Computed values

[DFT (LDA)] monoclinic Ag₄Cu (#12): electronic DOS in a window of about ±0.4 eV centered on the Fermi energy = 0.273 states/eV per atom
[r2SCAN+D3(BJ)] trigonal Nb₂Mo₂S₇Se (#156), neutral S vacancy (site 7 of 7), simulation box of 36 atoms: electronic DOS in a window of about ±0.4 eV centered on the Fermi energy = 0.352 states/eV per atom
[AM05] TaNb2WP4 (Pmm2), neutral N interstitial, 32-atom cell (remark: doubtful: the average over energy may be far from the value at the Fermi level itself, and can even change the other way): electronic DOS in a window of about ±0.4 eV centered on the Fermi energy = 0.342 states/eV per atom
[hybrid DFT (HSE06)] cubic NiGaSn (#216): electronic DOS in a window of about ±0.4 eV centered on the Fermi energy = 0.269 states/eV per atom